Simulation summary

r²SCAN run on AgZr4Hf (P4/mmm) (remark: doubtful) finished: Drude ħω_p (c-axis component) = 2.674 eV